## Fe₃MnSr₄O₁₂ [Im3̄m]
r²SCAN+U results
elastic shear modulus: 103 GPa
modulus of elasticity: 254 GPa
Poisson coefficient: 0.23
volumetric mass density: 5.59 g/cm³
modulus of hydrostatic compression: 160 GPa
elastic anisotropy index Aᵁ: 0.05

## SnNb₆Sb [Amm2]
r2SCAN meta-GGA results
elastic shear modulus: 47.4 GPa
modulus of elasticity: 130 GPa
Poisson coefficient: 0.37
volumetric mass density: 8.85 g/cm³
modulus of hydrostatic compression: 163 GPa
elastic anisotropy index Aᵁ: 2.6

## PdAgF₃ [P2₁/m]
r2SCAN meta-GGA results
elastic shear modulus: 10.8 GPa
modulus of elasticity: 29.8 GPa
Poisson coefficient: 0.38
volumetric mass density: 6.39 g/cm³
modulus of hydrostatic compression: 30.0 GPa
elastic anisotropy index Aᵁ: 11

## CoCrV₂ [P4/mmm]
r2SCAN meta-GGA results
elastic shear modulus: 95.9 GPa
modulus of elasticity: 243 GPa
Poisson coefficient: 0.27
volumetric mass density: 7.27 g/cm³
modulus of hydrostatic compression: 173 GPa
elastic anisotropy index Aᵁ: 0.09

## BaCaCoO4 [P21/m]
r²SCAN+U results
elastic shear modulus: 19.4 GPa
modulus of elasticity: 52.6 GPa
Poisson coefficient: 0.36
volumetric mass density: 4.48 g/cm³
modulus of hydrostatic compression: 55.5 GPa
elastic anisotropy index Aᵁ: 9.8

## WFe4Pd [F-43m]
r2SCAN meta-GGA results
elastic shear modulus: 98.3 GPa
modulus of elasticity: 251 GPa
Poisson coefficient: 0.28
volumetric mass density: 11.2 g/cm³
modulus of hydrostatic compression: 186 GPa
elastic anisotropy index Aᵁ: 0.50

## CrAlIn₂Se₆ [C2/c]
r2SCAN meta-GGA results
elastic shear modulus: 26.6 GPa
modulus of elasticity: 69.4 GPa
Poisson coefficient: 0.30
volumetric mass density: 5.33 g/cm³
modulus of hydrostatic compression: 58.4 GPa
elastic anisotropy index Aᵁ: 0.95

## La2MgNbO6 [R-3]
r2SCAN meta-GGA results
elastic shear modulus: 72.1 GPa
modulus of elasticity: 188 GPa
Poisson coefficient: 0.30
volumetric mass density: 6.40 g/cm³
modulus of hydrostatic compression: 159 GPa
elastic anisotropy index Aᵁ: 0.26